Computed values

r²SCAN+rVV10 predicts that the reaction Ru(EtCp)2 → C14H17Ru* + H* (by C-H scission; Ru(EtCp)2 = bis(ethylcyclopentadienyl)ruthenium) at a full inhibitor layer of bis(dimethylamino)dimethylsilane (bound by SiMe2(NMe2)2 → SiC6H17N2* + ½ H2; 2.0 per nm²) on clean molybdenum (110) surface (1.54 nm² cell) (remark: an unconfirmed saddle; the inhibitors move aside, over an unknown barrier) has a transition-state Bader charge of the reacting Mo atom of 0.17 e, a transition-state Bader charge of the reacting C atom of -0.28 e and a transition-state Bader charge of the reacting H atom of -0.12 e.

r²SCAN+rVV10 gives the reaction MoCl5 → MoCl4* + Cl* at a full inhibitor layer of benzotriazole (bound by benzotriazole → C6H5N3*; 2.0 per nm²) on clean tungsten (110) surface (1.48 nm² cell) (remark: an unconfirmed saddle; the inhibitors move aside, over an unknown barrier) a transition-state Bader charge of the reacting Mo atom of 1.01 e and a transition-state Bader charge of the reacting Cl atom of -0.60 e.